reconstructed clean β-Ga2O3(010), recoil ejection of Ga from the surface, 14.6 eV primary knock-on atom Ga, 0.29 Å deeper than the outermost atom, 4 Ga–O bonds to the slab, directed along the normal toward vacuum, 1.37 nm² cell, 0 K, one simulation by r2SCAN molecular dynamics → peak magnitude of the restoring force acting on the Ga recoil 6.20 eV/Å, upward displacement of the Ga atom at maximum force 0.89 Å, exit angle relative to the surface normal as the gallium breaks free 0 degrees, E_kin,∥(Ga) on clearing the surface 0.00 eV, slab kinetic energy as the Ga atom clears the surface 0.95 eV, maximum slab-atom displacement d_max as the Ga clears the surface 1.05 Å